Calculated properties

According to CCSD(T) with measured sublimation enthalpies, the reaction MoO2F2(g) + CH3OH(g) → Mo(s) + CO2(g) + H2O(g) + 2 HF(g) has a ΔH_298K for the reaction of -0.30 eV.

At the ωB97M(2) with measured sublimation enthalpies level, the reaction Ru(cymene)(chd)(g) + CH3OH(g) + 33/2 O2(g) → Ru(s) + 17 CO2(g) + 13 H2(g) (chd: 1,3-cyclohexadiene, cymene: p-cymene) (remark: the same calculation in ωB97M-V missed its lab check) shows a ΔH_298K for the reaction of -66.79 eV.

At the ωB97M-V with measured sublimation enthalpies level, the reaction Rh(C2H4)2(acac)(g) + 7 O2(g) → Rh(s) + 7 CO2(g) + 2 CO(g) + 15/2 H2(g) (acac: acetylacetonate) (remark: this method missed its lab check) shows a ΔH_298K for the reaction of -27.59 eV.